Pd$_{3}$AgCuIn [P-6m2], at p = 2.5 GPa
functional: SevenNet-0 (machine-learned potential)
volume: 16 Å³/atom

KScTi$_{2}$O$_{6}$ [Pmm2]
functional: SevenNet-l3i5 (machine-learned potential)
volume: 13 Å³/atom

HgZnSTe [Pmm2], -0.8% biaxial strain in the (001) plane
functional: PBE
longest distance from Te to its first shell of neighbours: 2.823 Å
strain normal to the (001) plane: 1.013 %

PbSi$_{2}$N$_{4}$ [Cc]
functional: r²SCAN
remark: doubtful: it includes the strain energy of another functional's geometry
energy of formation: -0.3 eV/atom

GaB5N5Sb [P3m1]
functional: rev-vdW-DF2
volume: 10 Å³/atom

CoIr2Ni5Si8 [Pm]
functional: r²SCAN
volume: 13 Å³/atom

RuCoAl$_{2}$ [Fm-3m]
functional: PBEsol
mean Fermi velocity: 4.768 10⁵ m/s

TiSi$_{2}$O$_{6}$ [C2], ε$_{biax}$ = +1.5% in the (001) plane
functional: PET-MAD-S 1.6 (machine-learned potential)
energy relative to the unstrained cell: 1.340 meV/atom
mean in-plane stress, positive in tension: 0.989 GPa

AuScSTe [R3m]
functional: PBE
energy of formation: -0.7 eV/atom

baddeleyite TiO$_{2}$
functional: PBE
density: 4.437 g/cm³
mean distance to the nearest neighbour: 1.910 Å
lattice constant a: 4.854 Å
lattice constant b: 4.906 Å
lattice constant c: 5.101 Å
β of the conventional cell: 100.2 °
experimental value: density = 4.72 g/cm³ (akaogiite)

ZrNb$_{5}$N$_{6}$ [R32], ε$_{biax}$ = +1.5% in the (10-10) plane
functional: r²SCAN
remark: doubtful: the average over energy may be far from the value at the Fermi level itself, and can even change the other way
density of states within about 0.4 eV of the Fermi level: 0.276 states/eV per atom

TiTaC$_{2}$ [R3m], ε$_{biax}$ = +1% in the (0001) plane
functional: PBE
volume: 14 Å³/atom

GaSbSeTe$_{2}$ [Imm2]
functional: PET-MAD-S 1.6 (machine-learned potential)
energy of formation: -0.1 eV/atom

In$_{9}$Ga$_{3}$Se$_{6}$TeS$_{5}$ [P31m]
functional: PBE+D3(BJ)
mean electron mass: 0.11 m_e

ScAlO$_{3}$ [R32]
functional: optB86b-vdW
remark: doubtful
hole mass (harmonic mean over directions): 1.803 m_e

YScSi2O7 [C2]
functional: PBE
calculated band gap: 4.6 eV